Simulation summary

clean C54 TiSi₂(001) surface, surface Ti atom (bonded to H and 8 Si, and to As of the adsorbate; level with the adsorbate-free surface's top heavy atom) beside reacted AsH3 (split into AsH2 (on Si and Ti) and H (on Si and Ti)), at a coverage of 0.64/nm² / PBEsol ΔSCF on r2SCAN+rVV10 geometries (remark: its lab check passed, but had no case like this; the thin slab distorts; the surface is metastable, as it has a lower form; other products may be lower) / ΔBE(Ti 2p3/2) vs. the substrate peak 0.53 eV
bare, unpassivated (101) surface of the anatase polymorph of TiO₂, surface Ti atom (bonded to 4 O, and to 2 F of the adsorbate; 0.6 Å below the adsorbate-free surface's top heavy atom) beside reacted F2 (split into 2 × F (on Ti)), at a coverage of 0.86/nm² / HSE06 ΔSCF on r2SCAN+rVV10 geometries (remark: its lab check passed, but had no case like this; other products may be lower; less sure, as electrons probably drifted into a level that the hole pulls down; less sure for a transition metal in a compound) / ΔBE(Ti 2p3/2) vs. the substrate peak 0.65 eV
bare, unpassivated (100) TiN, surface Ti atom (bonded to 5 N, and to N of the adsorbate; 0.1 Å below the adsorbate-free surface's top heavy atom) beside intact adsorbed NEt3, at a coverage of 0.86/nm² / PBEsol ΔSCF on r2SCAN+rVV10 geometries (remark: its lab check passed, but had no case like this) / ΔBE(Ti 2p3/2) vs. the substrate peak 0.15 eV
gaseous tetrakis(dimethylamido)titanium (Ti(NMe2)4), Ti atom (bonded to 4 N), isolated-molecule calculation / HSE06 ΔSCF on r2SCAN+rVV10 geometries (remark: less sure for a transition metal in a compound) / Ti 2p3/2 XPS peak shift in binding energy, referenced to Ti with 4 bonded Cl neighbours in TiCl₄ vapour -4.39 eV